compound, symmetry, system, method, remark, result
low-density a-InGaZnO4 model with ρ = 5.24 g·cm⁻³, -, "In atom (with a share of the trapped electrons; neighbours O at 2.12, 2.20, 2.30 and 2.44 Å; nearest metal Zn at 2.60 Å; 1.69 Å from the defect) at an O vacancy (charge 0; the missing O was bonded to 1 In, 1 Ga and 1 Zn; nearest metals Zn at 1.7 Å, In at 1.7 Å, Ga at 2.8 Å, In at 3.1 Å and Ga at 3.3 Å)", LAK ΔSCF on r2SCAN geometries, not checked against measurements; a learned potential made the glass, In 3d XPS binding energy shift vs. the mean over In atoms in the defect-free film -0.34 eV
amorphous In-Ga-Zn-O (In:Ga:Zn = 3:1:2), -, "In atom (neighbours O at 2.08, 2.09, 2.12, 2.14, 2.26 and 2.27 Å; nearest metal In at 3.13 Å; 2.58 Å from the defect) at interstitial H (charge +1; as a hydroxyl; nearest metals In at 2.4 Å, In at 2.6 Å, In at 2.8 Å, In at 2.9 Å and In at 3.4 Å)", HSE06 ΔSCF on r2SCAN geometries, "not checked against measurements; a learned potential made the glass; without the cell's charged background, about 0.2 eV higher per unit of positive charge", In 3d XPS binding energy shift vs. the mean over In atoms in the defect-free film -0.35 eV
amorphous In-Ga-Zn-O (In:Ga:Zn = 2:1:2), -, "In atom (neighbours O at 2.07, 2.07, 2.13, 2.18 and 2.20 Å; nearest metal Zn at 3.08 Å), defect-free, melt-quenched sample 4", HSE06 ΔSCF on r2SCAN geometries, not checked against measurements; a learned potential made the glass, In 3d XPS binding energy shift vs. the mean over In atoms in the defect-free film 0.21 eV
cubic In2O3, -, "substitutional titanium on the indium site, charge +1, on the In site with 6 O at 2.13 to 2.23 Å, atom: In with 6 O at 2.16 to 2.28 Å, 3.4 Å from the defect", HSE06 ΔSCF on r2SCAN geometries, "such values missed their lab check, which had only other elements", In 3d core-level shift relative to the same site in the perfect crystal 0.42 eV; ΔEB(In 3d) relative to the perfect-crystal In site average 0.37 eV
In-Zn-O in the amorphous phase (In:Zn at. ratio 1:1), -, "In atom (with a share of the trapped electrons; neighbours O at 2.10, 2.27 and 2.35 Å; H at 2.28 Å; nearest metal In at 2.92 Å; 1.86 Å from the defect) at an O vacancy holding one H (charge -1; as H on metal; the missing O was bonded to 4 In; nearest metals In at 1.9 Å, In at 2.1 Å, In at 2.3 Å, In at 2.6 Å and Zn at 3.1 Å)", LAK ΔSCF on r2SCAN geometries, "not checked against measurements; a learned potential made the glass; it may ionize in a larger cell; metals trap two of the electrons, and in HSE06 such forms are almost never as stable as charge +1; without the cell's charged background, about 0.2 eV higher per unit of positive charge", In 3d XPS binding energy shift vs. the mean over In atoms in the defect-free film -0.34 eV
amorphous In-Ga-Zn-O (In:Ga:Zn = 3:1:1), -, "In atom (with a share of the trapped electrons; neighbours O at 2.15 and 2.18 Å; nearest metal Zn at 2.85 Å; 1.23 Å from the defect) at an O vacancy (charge 0; the missing O was bonded to 1 In and 3 Zn; nearest metals In at 1.2 Å, Zn at 2.0 Å, Zn at 2.4 Å, Zn at 2.8 Å and Zn at 3.3 Å)", r2SCAN ΔSCF, not checked against measurements; a learned potential made the glass, In 3d XPS binding energy shift vs. the mean over In atoms in the defect-free film 0.05 eV
In-Zn-O in the amorphous phase (In:Zn at. ratio 1:5), -, "In atom (neighbours O at 2.12, 2.16, 2.19 and 2.32 Å; H at 1.82 Å; nearest metal Zn at 3.06 Å; 1.82 Å from the defect) at an O vacancy holding one H (charge +1; as H on metal; the missing O was bonded to 3 In; nearest metals In at 2.1 Å, In at 2.2 Å, In at 2.9 Å, In at 3.5 Å and Zn at 3.6 Å)", r2SCAN ΔSCF, "not checked against measurements; a learned potential made the glass; without the cell's charged background, about 0.2 eV higher per unit of positive charge", In 3d XPS binding energy shift vs. the mean over In atoms in the defect-free film 0.28 eV
In-Zn-O in the amorphous phase (In:Zn at. ratio 1:2), -, "In atom (neighbours O at 2.06, 2.08, 2.17, 2.20 and 2.23 Å; nearest metal Zn at 2.90 Å), defect-free, melt-quenched sample 2", r2SCAN ΔSCF, not checked against measurements; a learned potential made the glass, In 3d XPS binding energy shift vs. the mean over In atoms in the defect-free film 0.22 eV
amorphous In-Zn oxide (In:Zn = 2:1), -, "In atom (with a share of the trapped electrons; neighbours O at 2.09, 2.11 and 2.18 Å; nearest metal In at 3.06 Å; 2.81 Å from the defect) at interstitial H (charge -1; as a hydroxyl; nearest metals Zn at 2.5 Å, Zn at 2.6 Å, In at 2.6 Å, In at 2.6 Å and In at 2.8 Å)", HSE06 ΔSCF on r2SCAN geometries, "not checked against measurements; a learned potential made the glass; it may ionize in a larger cell; metals trap two of the electrons, and in HSE06 such forms are almost never as stable as charge +1; includes a lasting rearrangement of the glass; without the cell's charged background, about 0.2 eV higher per unit of positive charge", In 3d XPS binding energy shift vs. the mean over In atoms in the defect-free film -0.14 eV
amorphous In-Ga-Zn oxide (In:Ga:Zn = 5:1:6), -, "In atom (with a share of the trapped electrons; neighbours O at 2.17, 2.18, 2.21 and 2.52 Å; nearest metal Zn at 2.73 Å; 3.26 Å from the defect) at interstitial H (charge -1; as a hydroxyl; nearest metals Zn at 2.3 Å, In at 2.6 Å, In at 2.8 Å, Zn at 2.9 Å and In at 2.9 Å)", LAK ΔSCF on r2SCAN geometries, "not checked against measurements; a learned potential made the glass; it may ionize in a larger cell; metals trap two of the electrons, and in HSE06 such forms are almost never as stable as charge +1; without the cell's charged background, about 0.2 eV higher per unit of positive charge", In 3d XPS binding energy shift vs. the mean over In atoms in the defect-free film -0.64 eV
In-Ga-O in the amorphous phase (In:Ga at. ratio 2:1), -, "In atom (neighbours O at 2.07, 2.10, 2.12, 2.26 and 2.36 Å; H at 1.87 Å; nearest metal Ga at 3.04 Å; 1.87 Å from the defect) at interstitial H (charge -1; as H on metal; nearest metals In at 1.9 Å, In at 2.0 Å, In at 2.4 Å, Ga at 2.7 Å and Ga at 3.2 Å)", HSE06 ΔSCF on r2SCAN geometries, "not checked against measurements; a learned potential made the glass; usually not the lowest form at this charge; without the cell's charged background, about 0.2 eV higher per unit of positive charge", In 3d XPS binding energy shift vs. the mean over In atoms in the defect-free film -0.38 eV
In-Ga-O in the amorphous phase (In:Ga at. ratio 3:1), -, "In atom (with a share of the trapped electrons; neighbours O at 2.10, 2.13, 2.21 and 2.21 Å; nearest metal In at 3.11 Å; 4.67 Å from the defect) at interstitial H (charge -1; as a hydroxyl; nearest metals In at 2.5 Å, In at 2.5 Å, In at 2.8 Å, In at 3.0 Å and In at 3.1 Å)", HSE06 ΔSCF on r2SCAN geometries, "not checked against measurements; a learned potential made the glass; it may ionize in a larger cell; metals trap two of the electrons, and in HSE06 such forms are almost never as stable as charge +1; includes a lasting rearrangement of the glass; without the cell's charged background, about 0.2 eV higher per unit of positive charge", In 3d XPS binding energy shift vs. the mean over In atoms in the defect-free film -0.19 eV
zinc-blende InP, F-43m, "Si on In's site, charge +1, atom: In with 4 P at 2.55 to 2.63 Å, 4.1 Å from the defect", PBEsol ΔSCF on r2SCAN geometries, "such values missed their lab check, which had only other elements; one k-point can split like atoms by about 0.3 eV", In 3d core-electron binding energy shift (ΔCEBE) relative to the pristine lattice 0.28 eV
amorphous In-Ga-Zn-O (In:Ga:Zn = 1:1:2), -, "In atom (with a share of the trapped electrons; neighbours O at 2.07, 2.27, 2.28 and 2.32 Å; nearest metal Zn at 2.56 Å; 1.97 Å from the defect) at an O vacancy holding one H (charge -1; as H on metal; the missing O was bonded to 1 In and 2 Zn; nearest metals Zn at 1.6 Å, Zn at 1.9 Å, In at 2.0 Å, Zn at 3.0 Å and Zn at 3.1 Å)", HSE06 ΔSCF on r2SCAN geometries, "not checked against measurements; a learned potential made the glass; it may ionize in a larger cell; metals trap two of the electrons, and in HSE06 such forms are almost never as stable as charge +1; without the cell's charged background, about 0.2 eV higher per unit of positive charge", In 3d XPS binding energy shift vs. the mean over In atoms in the defect-free film -0.81 eV
amorphous In-Ga-Zn oxide (In:Ga:Zn = 5:1:3), -, "In atom (neighbours O at 2.20, 2.23, 2.23, 2.25, 2.30 and 2.44 Å; H at 1.88 Å; nearest metal Zn at 3.08 Å; 1.88 Å from the defect) at interstitial H (charge -1; as H on metal; nearest metals In at 1.9 Å, In at 1.9 Å, In at 2.5 Å, In at 2.8 Å and Zn at 3.3 Å)", r2SCAN ΔSCF, "not checked against measurements; a learned potential made the glass; usually not the lowest form at this charge; without the cell's charged background, about 0.2 eV higher per unit of positive charge", In 3d XPS binding energy shift vs. the mean over In atoms in the defect-free film -0.18 eV
amorphous In-Ga-Zn oxide (In:Ga:Zn = 2:1:1), -, "In atom (with a share of the trapped electrons; neighbours O at 2.09, 2.20, 2.21 and 2.30 Å; nearest metal In at 2.90 Å; 2.8 Å from the defect) at an O vacancy holding one H (charge -1; as H on metal; the missing O was bonded to 3 In and 1 Zn; nearest metals Zn at 1.9 Å, In at 2.2 Å, In at 2.2 Å, In at 2.8 Å and Zn at 3.5 Å)", r2SCAN ΔSCF, "not checked against measurements; a learned potential made the glass; it may ionize in a larger cell; metals trap two of the electrons, and in HSE06 such forms are almost never as stable as charge +1; without the cell's charged background, about 0.2 eV higher per unit of positive charge", In 3d XPS binding energy shift vs. the mean over In atoms in the defect-free film -0.14 eV